Computed values

crystal	space group	system	method	remark	result
Al₂Y₄La	R-3m	(10-11) surface plane, 13.5 Å thick film	r²SCAN+SOC	-	work function φ 3.05 eV
CoZrC	P-62m	neutral point defect V_C (9-fold site), supercell size: 27 atoms	DFT-PBEsol	-	average DOS within approximately ±0.4 eV of the Fermi level 0.575 states/eV per atom; net spin magnetic moment per cell 0.000 Bohr magnetons; maximum spin magnetic moment on a single atom 0.000 Bohr magnetons
Pb₂InI₅	Fmmm	neutral point defect I_Pb (site 2 of 2), supercell size: 32 atoms, reference: pure elements	hybrid DFT (HSE06)	doubtful: it includes the strain energy of another functional's geometry	ΔEf 3.69 eV
TaTe₃	P2₁/m	neutral point defect Taᵢ, supercell size: 32 atoms, chemical potential limit: Ta-rich	r²SCAN+D3(BJ)	doubtful	ΔEf 1.12 eV